Crystal	System	Theory	Remark	Result
amorphous indium gallium zinc oxide with an atomic ratio of In:Ga:Zn = 4:1:1	O atom (bonded to 2 In and 2 Zn; 3.23 Å from the defect) at an O vacancy (charge 0; the missing O was bonded to 3 In and 1 Zn; nearest metals In at 1.7 Å, In at 2.1 Å, Zn at 2.3 Å, In at 2.4 Å and Zn at 3.3 Å)	HSE06 on r²SCAN geometries	such values missed their lab check; a learned potential made the glass; it may ionize in a larger cell	¹⁷O NMR quadrupolar coupling parameter C_Q -2.30 MHz
amorphous indium gallium zinc oxide with an atomic ratio of In:Ga:Zn = 2:1:1	O atom (bonded to 1 In, 2 Ga and 1 Zn; 2.55 Å from the defect) at an O vacancy holding two H (charge +2; as one H on metal and a hydroxyl; the missing O was bonded to 2 Ga and 1 Zn; nearest metals Ga at 1.8 Å, Ga at 1.9 Å, Zn at 2.1 Å, Ga at 2.5 Å and Ga at 3.7 Å)	LAK on r²SCAN geometries	such values missed their lab check; a learned potential made the glass; the sign means little, as η is near 1	¹⁷O NMR quadrupolar coupling parameter C_Q 3.59 MHz
a-InGaZnO₄ obtained at a quenching rate of 270 K ps⁻¹	O atom (bonded to 1 In and 2 Ga; to 1 In, 2 Ga and 1 Zn without the defect; 1.89 Å from the defect) at interstitial H (charge +1; as a hydroxyl; nearest metals In at 2.6 Å, In at 2.7 Å, In at 2.8 Å, Ga at 2.8 Å and Zn at 2.9 Å)	LAK on r²SCAN geometries	such values missed their lab check; a learned potential made the glass; includes a lasting rearrangement of the glass	¹⁷O NMR quadrupolar coupling parameter C_Q 4.41 MHz
amorphous indium gallium zinc oxide with an atomic ratio of In:Ga:Zn = 4:2:3	O atom (of a hydroxyl; neighbours In at 2.26 Å (which has 5 O), In at 2.27 Å (6 O), In at 2.31 Å (4 O); H at 0.997 Å; 1.0 Å from the defect) at an O vacancy holding two H (charge +2; as one H on metal and a hydroxyl; the missing O was bonded to 3 In; nearest metals In at 2.0 Å, In at 2.2 Å, In at 2.2 Å, Ga at 3.0 Å and Zn at 3.1 Å)	LAK on r²SCAN geometries	such values missed their lab check; a learned potential made the glass	¹⁷O NMR quadrupolar coupling parameter C_Q -4.47 MHz; ηQ 0.39
amorphous In-Ga mixed oxide with a molar In-to-Ga ratio of 1:2	O atom (bonded to 3 Ga; 3.38 Å from the defect) at an O vacancy holding one H (charge +1; as H on metal; the missing O was bonded to 1 In and 3 Ga; nearest metals Ga at 2.1 Å, Ga at 2.1 Å, In at 2.2 Å, Ga at 2.4 Å and Ga at 3.2 Å)	HSE06 on r²SCAN geometries	such values missed their lab check; a learned potential made the glass	¹⁷O NMR quadrupolar coupling parameter C_Q 4.02 MHz
amorphous indium gallium zinc oxide with an atomic ratio of In:Ga:Zn = 2:3:1	O atom (bonded to 3 Ga; 3.70 Å from the defect) at an O vacancy (charge 0; the missing O was bonded to 1 In and 2 Ga; nearest metals In at 1.4 Å, Ga at 2.0 Å, Ga at 2.5 Å, Zn at 3.5 Å and Ga at 3.5 Å)	r2SCAN	such values missed their lab check; a learned potential made the glass	¹⁷O NMR quadrupolar coupling parameter C_Q 4.87 MHz; ηQ 0.35
amorphous In-Ga-Zn oxide (In:Ga:Zn = 3:1:1)	O atom (bonded to 2 In and 2 Ga; to 2 In and 1 Ga without the defect; 3.69 Å from the defect) at an O vacancy holding two H (charge 0; as two H on metals; the missing O was bonded to 1 In and 3 Zn; nearest metals Zn at 1.9 Å, Zn at 2.1 Å, In at 2.1 Å, Zn at 2.8 Å and Zn at 3.3 Å)	r2SCAN	such values missed their lab check; a learned potential made the glass	¹⁷O NMR quadrupolar coupling parameter C_Q 2.62 MHz; ηQ 0.72
amorphous Ga-Zn mixed oxide with a molar Ga-to-Zn ratio of 1:1	O atom (bonded to 2 Ga and 1 Zn at 1.82 to 2.00 Å), pristine structure from quench run 2	HSE06 on r²SCAN geometries	such values missed their lab check; a learned potential made the glass	¹⁷O NMR quadrupolar coupling parameter C_Q 4.93 MHz
amorphous indium gallium zinc oxide with an atomic ratio of In:Ga:Zn = 5:1:6	O atom (neighbours Zn at 1.97 Å (which has 4 O), Zn at 2.04 Å (4 O), In at 2.13 Å (4 O), In at 2.27 Å (6 O); 2.62 Å from the defect) at an O vacancy holding one H (charge +1; as H on metal; the missing O was bonded to 1 In, 1 Ga and 1 Zn; nearest metals Ga at 1.8 Å, In at 2.0 Å, Zn at 2.8 Å, In at 3.4 Å and Zn at 3.7 Å)	LAK on r²SCAN geometries	such values missed their lab check; a learned potential made the glass	¹⁷O NMR quadrupolar coupling parameter C_Q 2.51 MHz; ηQ 0.70
amorphous indium gallium zinc oxide with an atomic ratio of In:Ga:Zn = 3:2:1	O atom (bonded to 3 In; to 3 In and 1 Ga without the defect; 3.63 Å from the defect) at an O vacancy (charge +2; the missing O was bonded to 2 In and 1 Ga; nearest metals In at 2.2 Å, Ga at 2.3 Å, In at 2.6 Å, In at 3.0 Å and Ga at 3.4 Å)	HSE06 on r²SCAN geometries	such values missed their lab check; a learned potential made the glass; the sign means little, as η is near 1	¹⁷O NMR quadrupolar coupling parameter C_Q 4.68 MHz
amorphous indium gallium zinc oxide with an atomic ratio of In:Ga:Zn = 2:2:1	O atom (bonded to 3 Ga at 1.89 to 1.94 Å), pristine structure from quench run 4	r²SCAN with semicore states	such values missed their lab check; a learned potential made the glass	¹⁷O NMR quadrupolar coupling parameter C_Q 5.50 MHz
amorphous In-Ga mixed oxide with a molar In-to-Ga ratio of 2:1	O atom (bonded to 3 In; 3.91 Å from the defect) at interstitial H (charge -1; as H on metal; nearest metals In at 1.8 Å, In at 2.2 Å, In at 2.5 Å, In at 3.0 Å and In at 3.2 Å)	HSE06 on r²SCAN geometries	such values missed their lab check; a learned potential made the glass; usually not the lowest form at this charge; includes a lasting rearrangement of the glass	¹⁷O NMR quadrupolar coupling parameter C_Q 4.49 MHz